Formula & Symmetry & Functional & Hole effective mass in the lightest direction [mₑ] & Hole effective mass in the heaviest direction [mₑ] & Valence-band DOS effective mass [mₑ] & Energy separation to the next band at the valence band maximum [eV] & Minimum energy spacing between the highest and second-highest valence bands near the band edge [eV] & Magnitude of the exchange splitting of the valence band edge [eV] & measured \\
\hline
Sr3InAs3 & Pnma & r²SCAN+rVV10 & 0.26 & 1.26 & 0.67 & 0.06 & 0.01 & 0.00 & - \\
rhombohedral GeTe & - & r²SCAN+rVV10 & 0.15 & 0.21 & 0.86 & 1.61 & 1.48 & 0.00 & hole mass = 0.3 m_e (2e+20 carriers per cm³, density-of-states) \\